An O atom (bonded to 4 In; 3.98 Å from the defect) at interstitial H (charge +1; as a hydroxyl; nearest metals In at 2.3 Å, In at 2.5 Å, In at 2.8 Å, In at 2.8 Å and In at 2.8 Å) in amorphous In-Ga mixed oxide with a molar In-to-Ga ratio of 2:1 was studied in LAK on r2SCAN geometries (remark: such values missed their lab check; a learned potential made the glass), where its C_Q(¹⁷O) equals 1.09 MHz.
An O atom (bonded to 4 In; 2.91 Å from the defect) at an O vacancy holding two H (charge +2; as one H on metal and a hydroxyl; the missing O was bonded to 3 In; nearest metals In at 2.0 Å, In at 2.3 Å, In at 2.7 Å, Zn at 2.8 Å and In at 3.5 Å) in amorphous In-Zn mixed oxide with a molar In-to-Zn ratio of 5:1 was studied in HSE06 on r2SCAN geometries (remark: such values missed their lab check; a learned potential made the glass), where its C_Q(¹⁷O) equals 3.21 MHz.
An O atom (bonded to 1 In, 1 Ga and 1 Zn; 2.71 Å from the defect) at interstitial H (charge -1; as H on metal; nearest metals In at 1.7 Å, Ga at 2.4 Å, Ga at 2.9 Å, In at 2.9 Å and In at 3.2 Å) in amorphous In-Ga-Zn-O (In:Ga:Zn = 3:1:1) was studied in HSE06 on r2SCAN geometries (remark: such values missed their lab check; a learned potential made the glass; usually not the lowest form at this charge), where its C_Q(¹⁷O) equals 6.45 MHz.
Within LAK on r2SCAN geometries, an O atom (neighbours Ga at 1.85 Å (which has 4 O), Zn at 2.10 Å (4 O), Zn at 2.11 Å (4 O), In at 2.48 Å (6 O); 1.64 Å from the defect) at an O vacancy (charge +2; the missing O was bonded to 1 In, 1 Ga and 2 Zn; nearest metals Zn at 1.9 Å, Zn at 2.2 Å, Ga at 2.4 Å, In at 2.6 Å and Zn at 3.1 Å) in amorphous In-Ga-Zn-O (In:Ga:Zn = 5:1:6) (remark: such values missed their lab check; a learned potential made the glass) is found to have a C_Q(¹⁷O) of -2.78 MHz and a ηQ of 0.76.
Within LAK on r2SCAN geometries, an O atom (bonded to 1 Ga and 2 Zn; 2.62 Å from the defect) at an O vacancy with one H 2.2 Å away (charge -1; as H on metal; the missing O was bonded to 2 Ga and 1 Zn; the metals nearest to the vacant site are Ga at 1.2 Å, Zn at 1.9 Å, Ga at 2.4 Å, Ga at 2.7 Å and Zn at 3.1 Å) in amorphous Ga-Zn mixed oxide with a molar Ga-to-Zn ratio of 2:1 (remark: such values missed their lab check; a learned potential made the glass; metals trap two of the electrons) is found to have a C_Q(¹⁷O) of 5.77 MHz.
Within HSE06 on r2SCAN geometries, an O atom (bonded to 2 Ga and 1 Zn; 3.10 Å from the defect) at interstitial H (charge +1; as a hydroxyl; nearest metals Zn at 2.5 Å, Ga at 2.5 Å, Zn at 2.5 Å, Zn at 2.6 Å and Ga at 2.8 Å) in amorphous Ga-Zn mixed oxide with a molar Ga-to-Zn ratio of 1:1 (remark: such values missed their lab check; a learned potential made the glass; includes a lasting rearrangement of the glass; the sign means little, as η is near 1) is found to have a C_Q(¹⁷O) of -4.62 MHz.
Within HSE06 on r2SCAN geometries, an O atom (bonded to 3 In and 1 Zn; 3.89 Å from the defect) at an O vacancy (charge +2; the missing O was bonded to 1 In, 1 Ga and 1 Zn; nearest metals Ga at 1.9 Å, Zn at 2.0 Å, In at 2.6 Å, Ga at 3.3 Å and Ga at 3.3 Å) in amorphous In-Ga-Zn-O (In:Ga:Zn = 2:1:2) (remark: such values missed their lab check; a learned potential made the glass; includes a lasting rearrangement of the glass; the sign means little, as η is near 1) is found to have a C_Q(¹⁷O) of 3.24 MHz.
Within DFT (r2SCAN), an O atom (neighbours Ga at 1.77 Å (which has 3 O), Zn at 1.98 Å (4 O), Zn at 2.04 Å (4 O); 3.35 Å from the defect) at an O vacancy (charge +2; the missing O was bonded to 1 Ga and 2 Zn; nearest metals Zn at 1.7 Å, Ga at 2.6 Å, Zn at 3.1 Å, Zn at 3.2 Å and Ga at 3.3 Å) in amorphous Ga-Zn mixed oxide with a molar Ga-to-Zn ratio of 1:2 (remark: such values missed their lab check; a learned potential made the glass) is found to have a C_Q(¹⁷O) of 6.02 MHz and a ηQ of 0.26.
An O atom (bonded to 2 Ga and 1 Zn; 2.49 Å from the defect) at an O vacancy (charge +2; the missing O was bonded to 2 Ga and 1 Zn; nearest metals Ga at 2.0 Å, Zn at 2.2 Å, Ga at 2.2 Å, Ga at 2.9 Å and Ga at 2.9 Å) in amorphous In-Ga-Zn-O (In:Ga:Zn = 1:3:2) was studied in DFT (r2SCAN) (remark: such values missed their lab check; a learned potential made the glass; the sign means little, as η is near 1), where its C_Q(¹⁷O) equals 5.06 MHz and its ηQ equals 0.92.
An O atom (bonded to 2 In and 1 Ga at 1.84 to 2.15 Å) in amorphous In-Ga-Zn oxide (In:Ga:Zn = 10:1:1) (defect-free, quenched sample 7) was studied in LAK on r2SCAN geometries (remark: such values missed their lab check; a learned potential made the glass), where its C_Q(¹⁷O) equals 4.66 MHz.
Within HSE06 on r2SCAN geometries, an O atom (bonded to 2 In and 1 Zn; 3.14 Å from the defect) at interstitial H (charge -1; as a hydroxyl; nearest metals Zn at 2.6 Å, Zn at 2.6 Å, In at 2.7 Å, In at 2.7 Å and Zn at 3.0 Å) in amorphous In-Zn oxide (In:Zn = 1:1) (remark: such values missed their lab check; a learned potential made the glass; it may ionize in a larger cell; metals trap two of the electrons, and in HSE06 such forms are almost never as stable as charge +1; includes a lasting rearrangement of the glass) is found to have a C_Q(¹⁷O) of 5.63 MHz.
Within DFT (r2SCAN), an O atom (bonded to 3 In and 1 Zn; 2.76 Å from the defect) at interstitial H (charge -1; as H on metal; nearest metals Zn at 1.8 Å, In at 1.9 Å, Zn at 2.3 Å, Zn at 2.9 Å and In at 3.5 Å) in amorphous In-Zn mixed oxide with a molar In-to-Zn ratio of 2:1 (remark: such values missed their lab check; a learned potential made the glass; usually not the lowest form at this charge) is found to have a C_Q(¹⁷O) of -2.33 MHz and a ηQ of 0.58.
An O atom (bonded to 1 Ga and 2 Zn; 2.99 Å from the defect) at two interstitial H from a split H2 (charge 0; as one H on metal and a hydroxyl; the metals nearest to either H are Zn at 1.7 Å, Zn at 1.7 Å, Zn at 2.3 Å, Ga at 2.4 Å and Ga at 2.6 Å) in amorphous InGaZnO₄ with a low mass density of 5.53 g cm⁻³ was studied in DFT (r2SCAN) (remark: such values missed their lab check; a learned potential made the glass), where its C_Q(¹⁷O) equals 4.78 MHz and its ηQ equals 0.50.
Within DFT (r2SCAN), an O atom (bonded to 3 In; 2.95 Å from the defect) at an O vacancy with one H 2.8 Å away (charge -1; as H on metal; the missing O was bonded to 4 In; the metals nearest to the vacant site are In at 1.7 Å, In at 2.0 Å, In at 2.2 Å, In at 2.4 Å and Ga at 3.4 Å) in amorphous In-Ga-Zn-O (In:Ga:Zn = 3:2:1) (remark: such values missed their lab check; a learned potential made the glass; it may ionize in a larger cell; metals trap two of the electrons, and in HSE06 such forms are almost never as stable as charge +1) is found to have a C_Q(¹⁷O) of 5.88 MHz and a ηQ of 0.50.
Within DFT (r2SCAN), an O atom (bonded to 3 In; 2.68 Å from the defect) at interstitial H (charge -1; as H on metal; nearest metals In at 1.8 Å, In at 2.1 Å, In at 2.3 Å, In at 2.8 Å and In at 3.5 Å) in amorphous In-Ga oxide (In:Ga = 3:1) (remark: such values missed their lab check; a learned potential made the glass; usually not the lowest form at this charge; the sign means little, as η is near 1) is found to have a C_Q(¹⁷O) of -1.88 MHz and a ηQ of 0.91.
Within LAK on r2SCAN geometries, an O atom (bonded to 4 Ga; 3.76 Å from the defect) at interstitial H (charge +1; as a hydroxyl; nearest metals Ga at 2.4 Å, Ga at 2.4 Å, Ga at 2.6 Å, Ga at 2.7 Å and Ga at 3.4 Å) in non-crystalline Ga₂O₃ (remark: such values missed their lab check; a learned potential made the glass; the sign means little, as η is near 1) is found to have a C_Q(¹⁷O) of -2.51 MHz.
An O atom (bonded to 2 Ga and 1 Zn; 3.59 Å from the defect) at interstitial H (charge +1; as a hydroxyl; nearest metals Ga at 2.5 Å, Ga at 2.6 Å, Ga at 2.6 Å, Ga at 2.7 Å and Ga at 3.3 Å) in amorphous Ga-Zn mixed oxide with a molar Ga-to-Zn ratio of 5:1 was studied in DFT (r2SCAN) (remark: such values missed their lab check; a learned potential made the glass; includes a lasting rearrangement of the glass), where its C_Q(¹⁷O) equals 5.57 MHz and its ηQ equals 0.30.
An O atom (bonded to 2 Ga and 1 Zn; 2.69 Å from the defect) at an O vacancy (charge 0; the missing O was bonded to 2 Ga and 2 Zn; nearest metals Ga at 1.5 Å, Ga at 1.6 Å, Zn at 2.5 Å, Zn at 2.8 Å and Zn at 3.3 Å) in amorphous In-Ga-Zn-O (In:Ga:Zn = 1:1:4) was studied in DFT (r2SCAN) (remark: such values missed their lab check; a learned potential made the glass; includes a lasting rearrangement of the glass), where its C_Q(¹⁷O) equals 5.80 MHz and its ηQ equals 0.16.
Within HSE06 on r2SCAN geometries, an O atom (bonded to 2 In, 1 Ga and 1 Zn; 2.68 Å from the defect) at an O vacancy holding one H (charge +1; as H on metal; the missing O was bonded to 1 In and 2 Ga; nearest metals Ga at 1.8 Å, In at 2.3 Å, Zn at 2.8 Å, Zn at 2.8 Å and Zn at 3.1 Å) in amorphous In-Ga-Zn-O (In:Ga:Zn = 1:2:1) (remark: such values missed their lab check; a learned potential made the glass) is found to have a C_Q(¹⁷O) of 2.35 MHz.
Within LAK on r2SCAN geometries, an O atom (bonded to 1 In and 2 Ga; 2.53 Å from the defect) at an O vacancy holding one H (charge -1; as H on metal; the missing O was bonded to 1 In and 2 Ga; nearest metals Ga at 1.7 Å, Ga at 1.9 Å, In at 2.2 Å, In at 3.2 Å and Ga at 3.5 Å) in amorphous In-Ga mixed oxide with a molar In-to-Ga ratio of 1:2 (remark: such values missed their lab check; a learned potential made the glass; the structure isn't a minimum in HSE06; metals trap two of the electrons, and in HSE06 such forms are almost never as stable as charge +1) is found to have a C_Q(¹⁷O) of 5.91 MHz.
Within HSE06 on r2SCAN geometries, an O atom (bonded to 2 In and 2 Zn; 3.66 Å from the defect) at an O vacancy holding one H (charge +1; as H on metal; the missing O was bonded to 1 In and 3 Zn; nearest metals Zn at 1.7 Å, Zn at 2.2 Å, In at 2.2 Å, Zn at 2.5 Å and Zn at 3.2 Å) in amorphous In-Zn mixed oxide with a molar In-to-Zn ratio of 1:3 (remark: such values missed their lab check; a learned potential made the glass) is found to have a C_Q(¹⁷O) of -2.02 MHz.
An O atom (bonded to 1 In, 2 Ga and 1 Zn; 2.96 Å from the defect) at an O vacancy holding one H (charge +1; as H on metal; the missing O was bonded to 1 In and 2 Ga; nearest metals Ga at 1.8 Å, Ga at 1.9 Å, In at 2.4 Å, Ga at 3.2 Å and Ga at 3.5 Å) in amorphous In-Ga-Zn-O (In:Ga:Zn = 1:4:1) was studied in DFT (r2SCAN) (remark: such values missed their lab check; a learned potential made the glass), where its C_Q(¹⁷O) equals -4.35 MHz and its ηQ equals 0.51.
An O atom (bonded to 2 Ga and 1 Zn; 3.46 Å from the defect) at an O vacancy holding one H (charge -1; as H on metal; the missing O was bonded to 1 Ga and 3 Zn; nearest metals Zn at 1.9 Å, Zn at 2.0 Å, Ga at 2.1 Å, Zn at 2.7 Å and Ga at 2.8 Å) in amorphous In-Ga-Zn oxide (In:Ga:Zn = 1:3:6) was studied in DFT (r2SCAN) (remark: such values missed their lab check; a learned potential made the glass; metals trap two of the electrons, and in HSE06 such forms are almost never as stable as charge +1), where its C_Q(¹⁷O) equals 3.72 MHz and its ηQ equals 0.67.
Within DFT (r2SCAN), an O atom (bonded to 3 In and 1 Ga; to 2 In and 1 Ga without the defect; 2.39 Å from the defect) at interstitial H (charge -1; as H on metal; nearest metals Ga at 1.8 Å, In at 2.1 Å, In at 2.3 Å, In at 3.0 Å and Ga at 3.3 Å) in amorphous In-Ga mixed oxide with a molar In-to-Ga ratio of 1:1 (remark: such values missed their lab check; a learned potential made the glass; usually not the lowest form at this charge) is found to have a C_Q(¹⁷O) of 2.27 MHz and a ηQ of 0.34.
Within r2SCAN with semicore states, an O atom (bonded to 4 In and 1 Zn at 2.14 to 2.51 Å) in amorphous In-Ga-Zn-O (In:Ga:Zn = 5:1:3) (melt-quench model no. 6, without defects) (remark: such values missed their lab check; a learned potential made the glass) is found to have a C_Q(¹⁷O) of 3.16 MHz.
Within r2SCAN with semicore states, an O atom (bonded to 1 In and 3 Zn at 2.00 to 2.20 Å) in amorphous In-Zn mixed oxide with a molar In-to-Zn ratio of 1:2 (melt-quench model no. 3, without defects) (remark: such values missed their lab check; a learned potential made the glass) is found to have a C_Q(¹⁷O) of -2.83 MHz.
An O atom (bonded to 2 In, 1 Ga and 1 Zn; 3.72 Å from the defect) at an O vacancy with one H 5.5 Å away (charge +1; as H on metal; the missing O was bonded to 1 In and 2 Ga; the metals nearest to the vacant site are Ga at 1.8 Å, Ga at 2.1 Å, In at 2.3 Å, Ga at 2.8 Å and Ga at 3.3 Å) in amorphous In-Ga-Zn-O (In:Ga:Zn = 2:3:1) was studied in HSE06 on r2SCAN geometries (remark: such values missed their lab check; a learned potential made the glass; the sign means little, as η is near 1), where its C_Q(¹⁷O) equals -2.38 MHz.
An O atom (bonded to 2 In, 1 Ga and 1 Zn; to 3 In without the defect; 2.45 Å from the defect) at interstitial H (charge -1; as H on metal; nearest metals In at 1.8 Å, In at 1.9 Å, Zn at 2.7 Å, Zn at 3.0 Å and In at 3.2 Å) in amorphous In-Ga-Zn-O (In:Ga:Zn = 2:1:1) was studied in DFT (r2SCAN) (remark: such values missed their lab check; a learned potential made the glass; usually not the lowest form at this charge), where its C_Q(¹⁷O) equals 3.28 MHz and its ηQ equals 0.63.
An O atom (bonded to 2 In, 1 Ga and 1 Zn; 3.52 Å from the defect) at an O vacancy (charge 0; the missing O was bonded to 2 In, 1 Ga and 1 Zn; nearest metals Zn at 1.7 Å, Ga at 1.7 Å, In at 2.4 Å, In at 2.4 Å and Ga at 3.3 Å) in amorphous In-Ga-Zn-O (In:Ga:Zn = 4:1:1) was studied in DFT (r2SCAN) (remark: such values missed their lab check; a learned potential made the glass), where its C_Q(¹⁷O) equals 2.50 MHz and its ηQ equals 0.22.
An O atom (bonded to 2 In and 1 Zn; 1.84 Å from the defect) at interstitial H (charge +1; as a hydroxyl; nearest metals Zn at 2.3 Å, Ga at 2.5 Å, Ga at 2.6 Å, In at 2.6 Å and In at 2.9 Å) in amorphous In-Ga-Zn oxide (In:Ga:Zn = 2:1:3) was studied in DFT (r2SCAN) (remark: such values missed their lab check; a learned potential made the glass; the sign means little, as η is near 1), where its C_Q(¹⁷O) equals -4.04 MHz and its ηQ equals 0.99.